{"formula": "Sr2P2O7", "sg": "Pnma", "xc": "r2SCAN meta-GGA", "density [g/cm³]": 3.65, "energy above competing phases [meV/atom]": -23, "cohesive energy [eV/atom]": 5.77, "experiment": "Sr2P2O7 (α, Pna21): density 3.65 g/cm³ (X-ray)"}
{"formula": "CsAu₂Sn₂", "sg": "No. 12", "xc": "r2SCAN meta-GGA", "net moment [μB per atom]": 0.00}